Computed values

amorphous-phase InGaZnO₄, Ga atom (bonded to 5 O; 3.53 Å from the defect) at an O vacancy holding one H (charge -1; as H on metal; the missing O was bonded to 2 Ga and 1 Zn; nearest metals In at 2.0 Å, In at 2.1 Å, In at 2.4 Å, Ga at 2.8 Å and Ga at 3.5 Å)
functional: DFT-r2SCAN
remark: not checked against measurements; a learned potential made the glass; it may ionize in a larger cell; metals trap two of the electrons, and in HSE06 such forms are almost never as stable as charge +1; without the cell's charged background, about 0.2 eV higher per unit of positive charge; with the core hole its sign may differ
initial-state ΔBE(Ga 1s) vs. the Ga mean in the defect-free film: 0.28 eV
initial-state contribution to the Ga 1s binding energy shift, referenced to the same atom with no defect present: 0.08 eV